DFT results

With DFT-r2SCAN, we obtain for LiTaO2 (P63/mmc) a zz component of the Li electric-field-gradient tensor in its principal axis system of 0.032 ×10²¹ V/m², an electric field gradient asymmetry η at the lithium nucleus of 0.00, an unsigned quadrupole coupling constant (QCC) of Li of 0.031 MHz, a maximum lithium nuclear quadrupole resonance (NQR) frequency of 0.016 MHz, a zz component of the Ta electric-field-gradient tensor in its principal axis system of 14.8 ×10²¹ V/m² and an electric field gradient asymmetry η at the tantalum nucleus of 0.00.

Calculations on NbRh6Pt2 (C2/m) with DFT-r2SCAN yield a zz component of the Nb electric-field-gradient tensor in its principal axis system of 1.38 ×10²¹ V/m², an electric field gradient asymmetry η at the niobium nucleus of 0.23, an unsigned quadrupole coupling constant (QCC) of Nb of 10.7 MHz and a maximum niobium nuclear quadrupole resonance (NQR) frequency of 1.77 MHz.

With DFT-r2SCAN, we obtain for Sc12Ni6Te (Im-3) a zz component of the Sc electric-field-gradient tensor in its principal axis system of 2.90 ×10²¹ V/m², an electric field gradient asymmetry η at the scandium nucleus of 0.95, an unsigned quadrupole coupling constant (QCC) of Sc of 15.4 MHz, a maximum scandium nuclear quadrupole resonance (NQR) frequency of 2.99 MHz, a zz component of the Ni electric-field-gradient tensor in its principal axis system of -8.71 ×10²¹ V/m² and an electric field gradient asymmetry η at the nickel nucleus of 0.98.

Calculations on Mg2Pd4Sn3 (C2/m) with DFT-r2SCAN yield a zz component of the Mg electric-field-gradient tensor in its principal axis system of 1.17 ×10²¹ V/m², an electric field gradient asymmetry η at the magnesium nucleus of 0.03, an unsigned quadrupole coupling constant (QCC) of Mg of 5.65 MHz and a maximum magnesium nuclear quadrupole resonance (NQR) frequency of 1.70 MHz.

With DFT-r2SCAN, we obtain for Ca3AuZn (C2/m) a zz component of the Zn electric-field-gradient tensor in its principal axis system of 4.89 ×10²¹ V/m², an electric field gradient asymmetry η at the zinc nucleus of 0.10, an unsigned quadrupole coupling constant (QCC) of Zn of 14.4 MHz and a maximum zinc nuclear quadrupole resonance (NQR) frequency of 4.32 MHz.

Calculations on C8H4Cl2N2 (C2/c) with r²SCAN+rVV10 yield a zz component of the N electric-field-gradient tensor in its principal axis system of -9.83 ×10²¹ V/m², an electric field gradient asymmetry η at the nitrogen nucleus of 0.30, an unsigned quadrupole coupling constant (QCC) of N of 4.86 MHz, a maximum nitrogen nuclear quadrupole resonance (NQR) frequency of 4.00 MHz, a zz component of the Cl electric-field-gradient tensor in its principal axis system of 35.0 ×10²¹ V/m² and an electric field gradient asymmetry η at the chlorine nucleus of 0.19.

With r²SCAN+rVV10, we obtain for Ba6Au3IBr2 (C2/m) a zz component of the I electric-field-gradient tensor in its principal axis system of -0.70 ×10²¹ V/m², an electric field gradient asymmetry η at the iodine nucleus of 0.37, an unsigned quadrupole coupling constant (QCC) of I of 11.6 MHz, a maximum iodine nuclear quadrupole resonance (NQR) frequency of 3.39 MHz, a zz component of the Br electric-field-gradient tensor in its principal axis system of 0.40 ×10²¹ V/m² and an electric field gradient asymmetry η at the bromine nucleus of 0.67.

Calculations on Co2Pd2Pt (Immm) with DFT-r2SCAN yield a zz component of the Co electric-field-gradient tensor in its principal axis system of -4.95 ×10²¹ V/m², an electric field gradient asymmetry η at the cobalt nucleus of 0.10, an unsigned quadrupole coupling constant (QCC) of Co of 50.3 MHz, a maximum cobalt nuclear quadrupole resonance (NQR) frequency of 10.8 MHz, a zz component of the Pd electric-field-gradient tensor in its principal axis system of 1.88 ×10²¹ V/m² and an electric field gradient asymmetry η at the palladium nucleus of 0.62.

With DFT-r2SCAN, we obtain for HfRh3Ga2 (P-3m1) a zz component of the Hf electric-field-gradient tensor in its principal axis system of -2.40 ×10²¹ V/m², an electric field gradient asymmetry η at the hafnium nucleus of 0.00, an unsigned quadrupole coupling constant (QCC) of Hf of 196 MHz and a maximum hafnium nuclear quadrupole resonance (NQR) frequency of 41.9 MHz.

With DFT-r2SCAN, we obtain for YAuGa2 (Cmcm) a zz component of the Y electric-field-gradient tensor in its principal axis system of 1.41 ×10²¹ V/m², an electric field gradient asymmetry η at the yttrium nucleus of 0.48, a zz component of the Ga electric-field-gradient tensor in its principal axis system of 2.08 ×10²¹ V/m², an electric field gradient asymmetry η at the gallium nucleus of 0.20, an unsigned quadrupole coupling constant (QCC) of Ga of 8.59 MHz and a maximum gallium nuclear quadrupole resonance (NQR) frequency of 4.32 MHz.

With DFT-r2SCAN, we obtain for Ba2Sr2Pd (P4/mmm) a zz component of the Ba electric-field-gradient tensor in its principal axis system of -8.03 ×10²¹ V/m², an electric field gradient asymmetry η at the barium nucleus of 0.15, an unsigned quadrupole coupling constant (QCC) of Ba of 45.8 MHz, a maximum barium nuclear quadrupole resonance (NQR) frequency of 23.0 MHz, a zz component of the Pd electric-field-gradient tensor in its principal axis system of -2.39 ×10²¹ V/m² and an electric field gradient asymmetry η at the palladium nucleus of 0.00.

Calculations on Ba3GaAs3 (Pnma) with r²SCAN+rVV10 yield a zz component of the Ga electric-field-gradient tensor in its principal axis system of -4.78 ×10²¹ V/m², an electric field gradient asymmetry η at the gallium nucleus of 0.45, an unsigned quadrupole coupling constant (QCC) of Ga of 19.7 MHz and a maximum gallium nuclear quadrupole resonance (NQR) frequency of 10.2 MHz.

Calculations on MnPd4Au4 (I4/mmm) with DFT-r2SCAN yield a zz component of the Mn electric-field-gradient tensor in its principal axis system of 0.73 ×10²¹ V/m², an electric field gradient asymmetry η at the manganese nucleus of 0.00, an unsigned quadrupole coupling constant (QCC) of Mn of 5.79 MHz, a maximum manganese nuclear quadrupole resonance (NQR) frequency of 1.74 MHz, a zz component of the Pd electric-field-gradient tensor in its principal axis system of 2.30 ×10²¹ V/m² and an electric field gradient asymmetry η at the palladium nucleus of 0.44.

Calculations on FrIn(SeO4)2 (P-3) with DFT-r2SCAN yield a zz component of the Se electric-field-gradient tensor in its principal axis system of -6.17 ×10²¹ V/m² and an electric field gradient asymmetry η at the selenium nucleus of 0.00.

Calculations on (N2H5)2(C6O4Cl2) (P21/c) with r²SCAN+rVV10 yield a zz component of the Cl electric-field-gradient tensor in its principal axis system of 34.0 ×10²¹ V/m², an electric field gradient asymmetry η at the chlorine nucleus of 0.08, an unsigned quadrupole coupling constant (QCC) of Cl of 67.1 MHz and a maximum chlorine nuclear quadrupole resonance (NQR) frequency of 33.6 MHz.

With DFT-r2SCAN, we obtain for CaMoB4 (P6/mmm) a zz component of the Ca electric-field-gradient tensor in its principal axis system of -2.59 ×10²¹ V/m², an electric field gradient asymmetry η at the calcium nucleus of 0.00, an unsigned quadrupole coupling constant (QCC) of Ca of 2.56 MHz, a maximum calcium nuclear quadrupole resonance (NQR) frequency of 0.548 MHz, a zz component of the Mo electric-field-gradient tensor in its principal axis system of -1.73 ×10²¹ V/m² and an electric field gradient asymmetry η at the molybdenum nucleus of 0.00.

With DFT-r2SCAN, we obtain for Ti2Ni3Ir3 (Pmmm) a zz component of the Ti electric-field-gradient tensor in its principal axis system of 1.46 ×10²¹ V/m², an electric field gradient asymmetry η at the titanium nucleus of 0.79, an unsigned quadrupole coupling constant (QCC) of Ti of 8.74 MHz and a maximum titanium nuclear quadrupole resonance (NQR) frequency of 1.75 MHz.

Calculations on Cs6ZnS4 (P63mc) with r²SCAN+rVV10 yield a zz component of the Zn electric-field-gradient tensor in its principal axis system of 0.195 ×10²¹ V/m², an electric field gradient asymmetry η at the zinc nucleus of 0.00, an unsigned quadrupole coupling constant (QCC) of Zn of 0.575 MHz and a maximum zinc nuclear quadrupole resonance (NQR) frequency of 0.173 MHz.

With r²SCAN+rVV10, we obtain for CaLa3P4 (Pm-3m) a zz component of the Ca electric-field-gradient tensor in its principal axis system of 0.00 ×10²¹ V/m², a zz component of the La electric-field-gradient tensor in its principal axis system of -1.86 ×10²¹ V/m², an electric field gradient asymmetry η at the lanthanum nucleus of 0.00, an unsigned quadrupole coupling constant (QCC) of La of 9.26 MHz and a maximum lanthanum nuclear quadrupole resonance (NQR) frequency of 1.99 MHz.

With DFT-r2SCAN, we obtain for ScHf2Zr4Ti (P4/mmm) a zz component of the Sc electric-field-gradient tensor in its principal axis system of 1.27 ×10²¹ V/m², an electric field gradient asymmetry η at the scandium nucleus of 0.00, an unsigned quadrupole coupling constant (QCC) of Sc of 6.73 MHz, a maximum scandium nuclear quadrupole resonance (NQR) frequency of 1.44 MHz, a zz component of the Zr electric-field-gradient tensor in its principal axis system of 2.23 ×10²¹ V/m² and an electric field gradient asymmetry η at the zirconium nucleus of 0.58.

Calculations on Ca12Ag6Al (Im-3) with DFT-r2SCAN yield a zz component of the Al electric-field-gradient tensor in its principal axis system of 0.00 ×10²¹ V/m².

Calculations on Sc3RhPdPtGa3 (P-6) with DFT-r2SCAN yield a zz component of the Sc electric-field-gradient tensor in its principal axis system of -1.09 ×10²¹ V/m², an electric field gradient asymmetry η at the scandium nucleus of 0.94, an unsigned quadrupole coupling constant (QCC) of Sc of 5.81 MHz, a maximum scandium nuclear quadrupole resonance (NQR) frequency of 1.13 MHz, a zz component of the Rh electric-field-gradient tensor in its principal axis system of 8.22 ×10²¹ V/m² and an electric field gradient asymmetry η at the rhodium nucleus of 0.00.

With r²SCAN+rVV10, we obtain for C12H10O2S2 (P21/c) a zz component of the O electric-field-gradient tensor in its principal axis system of -17.4 ×10²¹ V/m², an electric field gradient asymmetry η at the oxygen nucleus of 0.19, an unsigned quadrupole coupling constant (QCC) of O of 10.8 MHz, a maximum oxygen nuclear quadrupole resonance (NQR) frequency of 3.21 MHz, a zz component of the S electric-field-gradient tensor in its principal axis system of 15.3 ×10²¹ V/m² and an electric field gradient asymmetry η at the sulfur nucleus of 0.34.

With DFT-r2SCAN, we obtain for Zr6Al2S (P21/c) a zz component of the Al electric-field-gradient tensor in its principal axis system of 1.42 ×10²¹ V/m², an electric field gradient asymmetry η at the aluminum nucleus of 0.56, an unsigned quadrupole coupling constant (QCC) of Al of 5.03 MHz, a maximum aluminum nuclear quadrupole resonance (NQR) frequency of 1.43 MHz, a zz component of the S electric-field-gradient tensor in its principal axis system of -0.87 ×10²¹ V/m² and an electric field gradient asymmetry η at the sulfur nucleus of 0.20.

Calculations on Bi2MgRuO6 (P21/c) with DFT-r2SCAN yield a zz component of the Bi electric-field-gradient tensor in its principal axis system of -23.2 ×10²¹ V/m², an electric field gradient asymmetry η at the bismuth nucleus of 0.29, an unsigned quadrupole coupling constant (QCC) of Bi of 236 MHz, a maximum bismuth nuclear quadrupole resonance (NQR) frequency of 39.1 MHz, a zz component of the Mg electric-field-gradient tensor in its principal axis system of 0.99 ×10²¹ V/m² and an electric field gradient asymmetry η at the magnesium nucleus of 0.56.

With DFT-r2SCAN, we obtain for CaSnIrO6 (P-31c) a zz component of the O electric-field-gradient tensor in its principal axis system of 6.87 ×10²¹ V/m², an electric field gradient asymmetry η at the oxygen nucleus of 0.57, an unsigned quadrupole coupling constant (QCC) of O of 4.25 MHz and a maximum oxygen nuclear quadrupole resonance (NQR) frequency of 1.21 MHz.

Calculations on NbNiZn (P63/mmc) with DFT-r2SCAN yield a zz component of the Nb electric-field-gradient tensor in its principal axis system of 4.12 ×10²¹ V/m², an electric field gradient asymmetry η at the niobium nucleus of 0.00, an unsigned quadrupole coupling constant (QCC) of Nb of 31.9 MHz, a maximum niobium nuclear quadrupole resonance (NQR) frequency of 5.32 MHz, a zz component of the Ni electric-field-gradient tensor in its principal axis system of 1.60 ×10²¹ V/m² and an electric field gradient asymmetry η at the nickel nucleus of 0.00.

With DFT-r2SCAN, we obtain for MoNi5Cu2 (I4/mmm) a zz component of the Mo electric-field-gradient tensor in its principal axis system of -0.27 ×10²¹ V/m², an electric field gradient asymmetry η at the molybdenum nucleus of 0.00, an unsigned quadrupole coupling constant (QCC) of Mo of 0.144 MHz, a maximum molybdenum nuclear quadrupole resonance (NQR) frequency of 0.043 MHz, a zz component of the Cu electric-field-gradient tensor in its principal axis system of -0.09 ×10²¹ V/m² and an electric field gradient asymmetry η at the copper nucleus of 0.00.

Calculations on Ba6PdAs2N (P21/c) with r²SCAN+rVV10 yield a zz component of the As electric-field-gradient tensor in its principal axis system of -3.73 ×10²¹ V/m², an electric field gradient asymmetry η at the arsenic nucleus of 0.47, an unsigned quadrupole coupling constant (QCC) of As of 28.1 MHz, a maximum arsenic nuclear quadrupole resonance (NQR) frequency of 14.5 MHz, a zz component of the N electric-field-gradient tensor in its principal axis system of 1.17 ×10²¹ V/m² and an electric field gradient asymmetry η at the nitrogen nucleus of 0.69.

With r²SCAN+rVV10, we obtain for KAuSe (Cmcm) a zz component of the K electric-field-gradient tensor in its principal axis system of -2.26 ×10²¹ V/m², an electric field gradient asymmetry η at the potassium nucleus of 0.70, an unsigned quadrupole coupling constant (QCC) of K of 3.29 MHz, a maximum potassium nuclear quadrupole resonance (NQR) frequency of 1.78 MHz, a zz component of the Se electric-field-gradient tensor in its principal axis system of -27.2 ×10²¹ V/m² and an electric field gradient asymmetry η at the selenium nucleus of 0.00.

With DFT-r2SCAN, we obtain for BaZrTeO6 (P-31c) a zz component of the Ba electric-field-gradient tensor in its principal axis system of -6.81 ×10²¹ V/m², an electric field gradient asymmetry η at the barium nucleus of 0.00, an unsigned quadrupole coupling constant (QCC) of Ba of 38.9 MHz, a maximum barium nuclear quadrupole resonance (NQR) frequency of 19.4 MHz, a zz component of the Zr electric-field-gradient tensor in its principal axis system of 7.31 ×10²¹ V/m² and an electric field gradient asymmetry η at the zirconium nucleus of 0.00.

With r²SCAN+rVV10, we obtain for CsLiMg2Cl6 (C2/c) a zz component of the Cs electric-field-gradient tensor in its principal axis system of 7.02 ×10²¹ V/m², an electric field gradient asymmetry η at the cesium nucleus of 0.53, an unsigned quadrupole coupling constant (QCC) of Cs of 0.582 MHz, a maximum cesium nuclear quadrupole resonance (NQR) frequency of 0.121 MHz, a zz component of the Li electric-field-gradient tensor in its principal axis system of 0.035 ×10²¹ V/m² and an electric field gradient asymmetry η at the lithium nucleus of 0.03.